| crystal | symmetry | method | conduction-electron mean free path at 300 K calculated with r2SCAN plus any correction for spin-orbit interaction [nm] | resistivity due to phonon scattering at 300 K, calculated with the r2SCAN functional and any correction for spin-orbit interaction [micro-ohm cm] | r2SCAN square-wire resistivity ρ (w = 8 nm, T = 300 K, any SOC correction included) [micro-ohm cm] | Drude momentum relaxation time of electrons at 300 K in r2SCAN, with any spin-orbit coupling correction included [fs] | resistivity anisotropy ρ_max/ρ_min (r2SCAN, with any spin-orbit correction) | r2SCAN electron-phonon resistivity at 300 K in the lowest-resistivity direction, including any SOC correction [micro-ohm cm] |
|---|---|---|---|---|---|---|---|---|
| Y3As2Te | I4/mmm | the Boltzmann equation for a metal (on r²SCAN's electron-phonon coupling, with PBEsol's spin-orbit correction) | 12.0 | 19.95 | 41.2 | 14.5 | 1.10 | 19.37 |